Simulation summary

When a regular Si-Si bond near the interface of SiO2 on relaxed Si0.25Ge0.75(001) (0.7 Å into the Si0.25Ge0.75 from interface 2, total charge 0, reaction: Si-Si + H2 → Si-H + H-Si) is calculated with RPBE + transition-state theory with a kT/h prefactor (remark: one path at one site in one model; a route with other bond changes is lower; not checked against measurements), the log10 of the forward rate constant (s⁻¹) from the ZPE-corrected barrier at 125 °C is -5.9, the log10 of the forward rate constant (s⁻¹) from the ZPE-corrected barrier at 400 °C is 2.0, the log10 of the reverse-reaction rate per second with zero-point vibrational energy correction, 125 °C is -10.3 and the log10 of the reverse-reaction rate per second with zero-point vibrational energy correction, 400 °C is -0.6.

We ran PBE0-D3(BJ)/SMD//B3LYP-D4 on the wet-etch step in which aqueous OH⁻ breaks the Nb-O bond of the Nb2O5 cluster model NbO(OH)2-ONbO(OH)2 (hydrolytic pathway, 1 M etchant, 3 added explicit waters) (remark: this method missed its lab check; includes the metal's uptake of water; the metal may hold too few waters; forms with a further bridge, which can be much lower, were left out) and found that its Gibbs free energy of association of the separated reactants into the reactant complex at 25 °C is -62.1 kJ/mol, its Gibbs energy of the activated complex for niobium–oxygen bond rupture minus that of the isolated reactants at 25 °C is -17.9 kJ/mol and its Gibbs free energy of the product complex relative to the separated reactants at 25 °C is -25.7 kJ/mol.

When the gas-phase dissociative electron attachment e⁻ + TiCpF2 → TiF2 + Cp⁻ is calculated with B2GP-PLYP-D3(BJ)//ωB97X-D3(BJ) (remark: not checked against measurements), the thermochemical threshold at 0 K is 2.37 eV.

We ran PBEsol ΔSCF on r2SCAN+rVV10 geometries on a surface Rh atom (bonded to 9 Rh, and to C of the adsorbate; 0.1 Å above the adsorbate-free surface's top heavy atom) beside intact adsorbed pyridine on uncovered (111) face of rhodium (coverage 1.01 × 10¹⁴ cm⁻²) (remark: its lab check passed, but had no case like this) and found that its Rh 3d5/2 BE (vs. EF, one-point calibration to experiment) is 306.83 eV and its EB(Rh 3d5/2) − EB(substrate Rh 3d5/2) is -0.39 eV.

We ran PBEsol + Boltzmann transport with a constant mean free path on copper tin sulfide (Cu5Sn2S7) (#5) (r2SCAN-optimized geometry with lattice parameters b < c < a) (remark: the same calculation in r2SCAN missed its lab check) and found that its 1/(e·abs(mean RH)) at 295 K is 0.563 ×10²² cm⁻³ and its μH(295 K) per nm of mean free path is 3.08 cm² V⁻¹ s⁻¹.

When 4H-SiC (space group P6₃mc) in which As replaces 2.78% of the Si atoms (1.3×10²¹ cm⁻³) (neutral dopant in a periodic supercell, quasi-cubic site with 4 C neighbors, undoped r2SCAN lattice parameters, 3m site symmetry, without SOC) is calculated with HSE06 on r2SCAN geometries (remark: not checked against measurements; another form is close in energy, and other methods may prefer it), the Fermi level relative to the conduction band minimum is 0.349 eV.

When interstitial N next to Ge at a substitutional site in diamond cubic silicon (charge 0, spin 1/2, about Cs symmetry, nucleus: Si with 1 N at 1.76 Å, 2 Si at 2.33 Å and 1 Ge at 2.49 Å, 3.0 Å from the atom with the most spin) is calculated with HSE06 hybrid DFT (remark: the isotropic part lacks core polarization), the ²⁹Si isotropic hyperfine coupling constant is -53.9 MHz and the anisotropic part b of the silicon-29 hyperfine interaction (where A∥ = a + 2b) is -1.50 MHz.

We ran r2SCAN meta-GGA on Sc on Hf's site next to interstitial H in monoclinic HfO2 (P21/c) (net spin 1 μB at charge -1 and 0 μB at charge -2) (remark: one charge is never the lowest (negative U); the pair isn't bound at some charges; this method missed its lab check) and found that its (-1/-2) double acceptor level above the valence band is 2.28 eV and its (-1/-2) double acceptor level below the conduction band is 2.31 eV.

We ran scalar-relativistic ωB97M-V on the H–Br pair (neutral atoms, isolated) (lowest electronic state found, relative to the separated-atom limit) (remark: not checked against measurements) and found that its E_int at R = 1.2 Å is -3.071 eV.

When gaseous Co(CH3O)(CO)2 is calculated with PBE0-D3(BJ)//ωB97X-D3(BJ) (remark: the singlet is spin-contaminated, so the true gap may be twice this), the ES − ET is 32.9 kJ/mol.

When gaseous Ni(NH2) (name: amidonickel) is calculated with CCSD(T)//ωB97X-D3(BJ) (remark: not checked against measurements; spin-contaminated; a ground state's spin is unsure; an electronic state is unsure), the adiabatic electron affinity is 0.69 eV.

We ran transition-state theory on ωB97M-V//r2SCAN+rVV10 with a CCSD(T) cluster correction on the reaction SiH3* → SiH* + H2(g) (elimination from an adsorbed fragment; the group's H leaves with one of its own H atoms) at the two atoms of one dimer (Ge-SiH3 and Ge-H) on otherwise H-passivated Si(001)-2×1 surface (2.36 nm² slab cell) (remark: not checked against measurements) and found that its log10 of k in 1/s for the activated step at a temperature of 400 °C is -3.6, its log10 of k in 1/s for the activated step at a temperature of 600 °C is 0.3, its log10 of k in 1/s for the activated step at a temperature of 800 °C is 2.8 and its log10 of k in 1/s for the activated step at a temperature of 1000 °C is 4.5.